Relaxed structures from a DFT study of Rh on Fe's site in Fe (Im-3m)

They can include metastable forms and reference structures, such as a clean host or a free molecule. Learned potentials proposed many of the starting structures, and made any amorphous part.

A periodic cell (Fe127Rh, net moment 285.3 μB), relaxed in RPBE:
128
Lattice="0 11.4422 0 11.4422 0 0 0 0 -11.4422" pbc="T T T"
Fe 4.297 1.434 -10.017
Fe 7.147 1.434 -10.017
Fe 1.459 1.46 -10.043
Fe 9.984 1.459 -10.044
Fe 1.433 4.296 -10.017
Fe 4.296 4.295 -10.017
Fe 7.147 4.296 -10.017
Fe 10.01 4.296 -10.017
Fe 1.433 7.147 -10.017
Fe 4.296 7.147 -10.017
Fe 7.147 7.147 -10.017
Fe 10.01 7.147 -10.017
Fe 1.46 9.984 -10.043
Fe 4.297 10.009 -10.017
Fe 7.147 10.009 -10.017
Fe 9.984 9.984 -10.042
Rh 0.002 0.001 -8.583
Fe 2.879 0 -8.584
Fe 5.722 0 -8.584
Fe 8.565 0 -8.584
Fe -0.001 2.879 -8.583
Fe 2.871 2.871 -8.584
Fe 5.721 2.865 -8.583
Fe 8.572 2.871 -8.584
Fe 0 5.721 -8.584
Fe 2.866 5.721 -8.584
Fe 5.721 5.721 -8.583
Fe 8.578 5.721 -8.583
Fe 0.001 8.564 -8.584
Fe 2.871 8.572 -8.584
Fe 5.721 8.577 -8.583
Fe 8.572 8.572 -8.583
Fe 4.297 1.434 -7.15
Fe 7.147 1.434 -7.15
Fe 1.433 4.296 -7.15
Fe 7.147 4.296 -7.15
Fe 1.434 7.147 -7.15
Fe 4.296 7.147 -7.15
Fe 10.01 7.147 -7.15
Fe 4.296 10.009 -7.151
Fe 7.147 10.009 -7.15
Fe 1.46 1.461 -7.124
Fe 9.985 1.459 -7.124
Fe 4.296 4.296 -7.15
Fe 10.01 4.296 -7.15
Fe 7.147 7.147 -7.15
Fe 1.459 9.983 -7.125
Fe 9.985 9.984 -7.124
Fe 0.002 0 -5.705
Fe 2.871 0 -5.713
Fe 5.722 0 -5.718
Fe 8.573 0.001 -5.714
Fe 0.001 2.871 -5.712
Fe 2.872 2.871 -5.712
Fe 5.722 2.866 -5.718
Fe 8.571 2.872 -5.712
Fe 0 5.721 -5.718
Fe 2.866 5.721 -5.718
Fe 5.722 5.721 -5.72
Fe 8.577 5.722 -5.718
Fe 0.001 8.572 -5.713
Fe 2.871 8.571 -5.712
Fe 5.722 8.577 -5.718
Fe 8.572 8.571 -5.712
Fe 1.434 1.433 -4.287
Fe 4.296 1.434 -4.288
Fe 7.147 1.434 -4.288
Fe 10.01 1.433 -4.287
Fe 1.434 4.296 -4.288
Fe 4.295 4.295 -4.289
Fe 7.148 4.294 -4.289
Fe 10.009 4.296 -4.288
Fe 1.434 7.147 -4.288
Fe 4.295 7.148 -4.289
Fe 7.148 7.148 -4.289
Fe 10.009 7.147 -4.288
Fe 1.434 10.009 -4.287
Fe 4.296 10.009 -4.288
Fe 7.148 10.009 -4.288
Fe 10.01 10.009 -4.287
Fe 0.001 0 -2.862
Fe 2.866 0 -2.862
Fe 5.722 0 -2.862
Fe 8.578 0 -2.862
Fe 0.001 2.866 -2.862
Fe 2.866 2.866 -2.862
Fe 5.721 2.864 -2.862
Fe 8.577 2.866 -2.862
Fe 0.001 5.721 -2.862
Fe 2.864 5.722 -2.862
Fe 5.722 5.721 -2.862
Fe 8.58 5.722 -2.862
Fe 0.001 8.577 -2.862
Fe 2.866 8.577 -2.862
Fe 5.722 8.579 -2.862
Fe 8.577 8.577 -2.862
Fe 1.434 1.434 -1.438
Fe 4.296 1.434 -1.437
Fe 7.147 1.434 -1.437
Fe 10.01 1.434 -1.437
Fe 1.434 4.296 -1.437
Fe 4.295 4.295 -1.436
Fe 7.148 4.295 -1.436
Fe 10.009 4.296 -1.437
Fe 1.434 7.147 -1.437
Fe 4.295 7.148 -1.436
Fe 7.148 7.148 -1.436
Fe 10.009 7.147 -1.437
Fe 1.434 10.009 -1.438
Fe 4.296 10.009 -1.437
Fe 7.147 10.009 -1.437
Fe 10.01 10.009 -1.437
Fe 0.001 0.001 -0.021
Fe 2.871 0.001 -0.013
Fe 5.722 0 -0.007
Fe 8.573 0 -0.013
Fe 0.001 2.871 -0.013
Fe 2.872 2.872 -0.013
Fe 5.722 2.866 -0.007
Fe 8.571 2.872 -0.013
Fe 0.001 5.722 -0.007
Fe 2.866 5.722 -0.007
Fe 5.722 5.721 -0.004
Fe 8.577 5.722 -0.007
Fe 0.001 8.572 -0.013
Fe 2.872 8.571 -0.013
Fe 5.722 8.577 -0.007
Fe 8.571 8.571 -0.013

A periodic cell (Fe127Rh, net moment 285.4 μB), relaxed in RPBE:
128
Lattice="0 11.4422 0 11.4422 0 0 0 0 -11.4422" pbc="T T T"
Fe 4.295 1.433 -10.015
Fe 7.147 1.433 -10.015
Fe 1.458 1.458 -10.04
Fe 9.984 1.458 -10.04
Fe 1.433 4.295 -10.015
Fe 4.295 4.295 -10.015
Fe 7.147 4.295 -10.015
Fe 10.009 4.295 -10.015
Fe 1.433 7.147 -10.015
Fe 4.295 7.147 -10.015
Fe 7.147 7.147 -10.015
Fe 10.009 7.147 -10.015
Fe 1.458 9.984 -10.04
Fe 4.295 10.009 -10.015
Fe 7.147 10.009 -10.015
Fe 9.984 9.984 -10.04
Rh 0 0 -8.582
Fe 2.877 0 -8.582
Fe 5.721 0 -8.582
Fe 8.565 0 -8.582
Fe 0 2.877 -8.582
Fe 2.87 2.87 -8.582
Fe 5.721 2.865 -8.582
Fe 8.572 2.87 -8.582
Fe 0 5.721 -8.582
Fe 2.865 5.721 -8.582
Fe 5.721 5.721 -8.582
Fe 8.578 5.721 -8.582
Fe 0 8.565 -8.582
Fe 2.87 8.572 -8.582
Fe 5.721 8.578 -8.582
Fe 8.572 8.572 -8.582
Fe 4.295 1.433 -7.149
Fe 7.147 1.433 -7.149
Fe 1.458 1.458 -7.124
Fe 9.984 1.458 -7.124
Fe 1.433 4.295 -7.149
Fe 4.295 4.295 -7.149
Fe 7.147 4.295 -7.149
Fe 10.009 4.295 -7.149
Fe 1.433 7.147 -7.149
Fe 4.295 7.147 -7.149
Fe 7.147 7.147 -7.149
Fe 10.009 7.147 -7.149
Fe 1.458 9.984 -7.124
Fe 4.295 10.009 -7.149
Fe 7.147 10.009 -7.149
Fe 9.984 9.984 -7.124
Fe 0 0 -5.705
Fe 2.87 0 -5.712
Fe 5.721 0 -5.717
Fe 8.572 0 -5.712
Fe 0 2.87 -5.712
Fe 2.871 2.871 -5.71
Fe 5.721 2.865 -5.716
Fe 8.571 2.871 -5.71
Fe 0 5.721 -5.717
Fe 2.865 5.721 -5.716
Fe 5.721 5.721 -5.719
Fe 8.577 5.721 -5.716
Fe 0 8.572 -5.712
Fe 2.871 8.571 -5.71
Fe 5.721 8.577 -5.716
Fe 8.571 8.571 -5.71
Fe 1.433 1.433 -4.286
Fe 4.295 1.433 -4.286
Fe 7.147 1.433 -4.286
Fe 10.009 1.433 -4.286
Fe 1.433 4.295 -4.286
Fe 4.294 4.294 -4.287
Fe 7.148 4.294 -4.287
Fe 10.009 4.295 -4.286
Fe 1.433 7.147 -4.286
Fe 4.294 7.148 -4.287
Fe 7.148 7.148 -4.287
Fe 10.009 7.147 -4.286
Fe 1.433 10.009 -4.286
Fe 4.295 10.009 -4.286
Fe 7.147 10.009 -4.286
Fe 10.009 10.009 -4.286
Fe 0 0 -2.861
Fe 2.865 0 -2.861
Fe 5.721 0 -2.861
Fe 8.578 0 -2.861
Fe 0 2.865 -2.861
Fe 2.865 2.865 -2.861
Fe 5.721 2.863 -2.861
Fe 8.577 2.865 -2.861
Fe 0 5.721 -2.861
Fe 2.863 5.721 -2.861
Fe 5.721 5.721 -2.861
Fe 8.579 5.721 -2.861
Fe 0 8.578 -2.861
Fe 2.865 8.577 -2.861
Fe 5.721 8.579 -2.861
Fe 8.577 8.577 -2.861
Fe 1.433 1.433 -1.435
Fe 4.295 1.433 -1.435
Fe 7.147 1.433 -1.435
Fe 10.009 1.433 -1.435
Fe 1.433 4.295 -1.435
Fe 4.294 4.294 -1.434
Fe 7.148 4.294 -1.434
Fe 10.009 4.295 -1.435
Fe 1.433 7.147 -1.435
Fe 4.294 7.148 -1.434
Fe 7.148 7.148 -1.434
Fe 10.009 7.147 -1.435
Fe 1.433 10.009 -1.435
Fe 4.295 10.009 -1.435
Fe 7.147 10.009 -1.435
Fe 10.009 10.009 -1.435
Fe 0 0 -0.016
Fe 2.87 0 -0.01
Fe 5.721 0 -0.004
Fe 8.572 0 -0.01
Fe 0 2.87 -0.01
Fe 2.871 2.871 -0.011
Fe 5.721 2.865 -0.005
Fe 8.571 2.871 -0.011
Fe 0 5.721 -0.004
Fe 2.865 5.721 -0.005
Fe 5.721 5.721 -0.003
Fe 8.577 5.721 -0.005
Fe 0 8.572 -0.01
Fe 2.871 8.571 -0.011
Fe 5.721 8.577 -0.005
Fe 8.571 8.571 -0.011

A periodic cell (Fe127Rh, net moment 268.1 μB), relaxed in PBEsol:
128
Lattice="0 11.1466 0 11.1466 0 0 0 0 -11.1466" pbc="T T T"
Fe 1.424 1.424 -9.784
Fe 4.184 1.396 -9.756
Fe 6.962 1.396 -9.756
Fe 9.722 1.424 -9.784
Fe 1.396 4.184 -9.756
Fe 4.184 4.184 -9.755
Fe 6.963 4.184 -9.755
Fe 9.751 4.184 -9.756
Fe 1.396 6.962 -9.756
Fe 4.184 6.963 -9.755
Fe 6.963 6.963 -9.755
Fe 9.751 6.962 -9.756
Fe 1.424 9.722 -9.784
Fe 9.722 9.722 -9.784
Fe 4.184 9.751 -9.756
Fe 6.962 9.751 -9.756
Rh 0 0 -8.36
Fe 2.799 0 -8.36
Fe 5.573 0 -8.36
Fe 8.347 0 -8.36
Fe 0 2.799 -8.36
Fe 2.796 2.796 -8.36
Fe 5.573 2.789 -8.36
Fe 8.351 2.796 -8.36
Fe 0 5.573 -8.36
Fe 2.789 5.573 -8.36
Fe 5.573 5.573 -8.36
Fe 8.357 5.573 -8.36
Fe 0 8.347 -8.36
Fe 2.796 8.351 -8.36
Fe 5.573 8.357 -8.36
Fe 8.351 8.351 -8.36
Fe 4.184 1.396 -6.964
Fe 6.962 1.396 -6.964
Fe 1.396 4.184 -6.964
Fe 4.184 4.184 -6.965
Fe 6.963 4.184 -6.965
Fe 9.751 4.184 -6.964
Fe 1.396 6.962 -6.964
Fe 4.184 6.963 -6.965
Fe 6.963 6.963 -6.965
Fe 9.751 6.962 -6.964
Fe 4.184 9.751 -6.964
Fe 6.962 9.751 -6.964
Fe 1.424 1.424 -6.936
Fe 9.722 1.424 -6.936
Fe 1.424 9.722 -6.936
Fe 9.722 9.722 -6.936
Fe 0 0 -5.561
Fe 2.796 0 -5.564
Fe 5.573 0 -5.571
Fe 8.351 0 -5.564
Fe 0 2.796 -5.564
Fe 2.797 2.797 -5.563
Fe 5.573 2.79 -5.57
Fe 8.349 2.797 -5.563
Fe 0 5.573 -5.571
Fe 2.79 5.573 -5.57
Fe 5.573 5.573 -5.573
Fe 8.357 5.573 -5.57
Fe 2.797 8.349 -5.563
Fe 8.349 8.349 -5.563
Fe 0 8.351 -5.564
Fe 5.573 8.357 -5.57
Fe 1.396 1.396 -4.176
Fe 4.184 1.395 -4.176
Fe 6.963 1.395 -4.176
Fe 9.751 1.396 -4.176
Fe 1.395 4.184 -4.176
Fe 4.183 4.183 -4.177
Fe 6.963 4.183 -4.177
Fe 9.751 4.184 -4.176
Fe 1.395 6.963 -4.176
Fe 4.183 6.963 -4.177
Fe 6.963 6.963 -4.177
Fe 9.751 6.963 -4.176
Fe 1.396 9.751 -4.176
Fe 4.184 9.751 -4.176
Fe 6.963 9.751 -4.176
Fe 9.751 9.751 -4.176
Fe 0 0 -2.787
Fe 2.789 0 -2.787
Fe 5.573 0 -2.787
Fe 8.357 0 -2.787
Fe 0 2.789 -2.787
Fe 2.79 2.79 -2.787
Fe 5.573 2.787 -2.787
Fe 8.357 2.79 -2.787
Fe 0 5.573 -2.787
Fe 2.787 5.573 -2.787
Fe 5.573 5.573 -2.787
Fe 8.359 5.573 -2.787
Fe 0 8.357 -2.787
Fe 2.79 8.357 -2.787
Fe 5.573 8.359 -2.787
Fe 8.357 8.357 -2.787
Fe 1.396 1.396 -1.398
Fe 4.184 1.395 -1.397
Fe 6.963 1.395 -1.397
Fe 9.751 1.396 -1.398
Fe 1.395 4.184 -1.397
Fe 4.183 4.183 -1.397
Fe 6.963 4.183 -1.397
Fe 9.751 4.184 -1.397
Fe 1.395 6.963 -1.397
Fe 4.183 6.963 -1.397
Fe 6.963 6.963 -1.397
Fe 9.751 6.963 -1.397
Fe 1.396 9.751 -1.398
Fe 4.184 9.751 -1.397
Fe 6.963 9.751 -1.397
Fe 9.751 9.751 -1.398
Fe 0 0 -0.013
Fe 2.796 0 -0.009
Fe 5.573 0 -0.003
Fe 8.351 0 -0.009
Fe 0 2.796 -0.009
Fe 2.797 2.797 -0.011
Fe 5.573 2.79 -0.003
Fe 8.349 2.797 -0.011
Fe 0 5.573 -0.003
Fe 2.79 5.573 -0.003
Fe 5.573 5.573 -0.001
Fe 8.357 5.573 -0.003
Fe 2.797 8.349 -0.011
Fe 8.349 8.349 -0.011
Fe 0 8.351 -0.009
Fe 5.573 8.357 -0.003
